First-principles data

| Formula | Space group | System | Functional | Remark | Result |
|---|---|---|---|---|---|
| Au2CrPd | P4/mmm | neutral missing Pd atom (V_Pd), 32-atom cell, from the pure elements | DFT (r2SCAN) | doubtful: it includes the strain energy of another functional's geometry | formation energy 1.16 eV |
| AuInPtSr | R3m | neutral missing Sr atom (V_Sr), 32-atom cell | DFT (r2SCAN) | - | density of states within about 0.4 eV of the Fermi energy 0.385 states/eV per atom |
| Cs2PdTe2 | Immm | - | hybrid DFT (HSE06) | - | calculated lowest direct band-gap energy E_dir 2.083 eV |
| ErIr2Si2(100) surface | I4/mmm | 4.0 Å film | r²SCAN+SOC | - | magnetization M 0.58 μ_B/atom |